{"formula": "magnesium chromite", "sg": "Cmc21", "case": "+0.5% [001] uniaxial strain", "xc": "GGA-PBE", "magnetic moment [μB per atom]": 0.00}
{"formula": "CuAu-I-type PtMn", "xc": "RPBE", "magnetic moment [μB per atom]": 0.00}
{"formula": "BaCr2V2O8", "sg": "P1", "xc": "r²SCAN", "magnetic moment [μB per atom]": 0.61}
{"formula": "MnFePtNi5", "sg": "Imma", "xc": "PW91", "magnetic moment [μB per atom]": 1.21}
{"formula": "Mn3Ni2AgP3", "sg": "Amm2", "xc": "DFT-LDA", "magnetic moment [μB per atom]": 0.67}
{"formula": "Fe2CoPd", "sg": "R3m", "case": "keeping the Fe2CoNi lattice", "xc": "RPBE", "magnetic moment [μB per atom]": 1.79}
{"formula": "MnFeNi", "sg": "Cm", "case": "-0.75% [010] uniaxial strain", "xc": "GGA-PBE", "magnetic moment [μB per atom]": 0.00}
{"formula": "KNaCr2Se4", "sg": "C2/m", "case": "spins antiparallel between neighbouring (010) planes", "xc": "vdW-DF-cx", "magnetic moment [μB per atom]": 0.00}
{"formula": "Co3Al", "sg": "Pmmn", "xc": "DFT-LDA", "magnetic moment [μB per atom]": 0.84}
{"formula": "FePt2Ni", "sg": "P4/mmm", "xc": "r²SCAN", "magnetic moment [μB per atom]": 1.28}
{"formula": "Ni2ZnO4", "sg": "I41/a", "xc": "HSEsol", "magnetic moment [μB per atom]": 0.29}
{"formula": "Nb2VCN2", "sg": "P-3m1", "xc": "DFT-LDA", "magnetic moment [μB per atom]": 0.00}
{"formula": "CoFe", "sg": "Pm-3m", "case": "+2% strain along [111], no Poisson relaxation", "measured": "unstrained CoFe (Pm-3m): saturation moment per atom 2.5 μB (0 K)", "xc": "DFT-LDA", "magnetic moment [μB per atom]": 2.16}
{"formula": "Ta3MnAl2B", "sg": "Fd-3m", "xc": "GGA-PBE", "magnetic moment [μB per atom]": 0.12}
{"formula": "LaMn4P4", "sg": "I4/m", "xc": "GGA-PBE", "magnetic moment [μB per atom]": 0.00}
{"formula": "Sr2RuNbO6", "sg": "P4/mmm", "xc": "r²SCAN", "remark": "doubtful", "magnetic moment [μB per atom]": 0.10}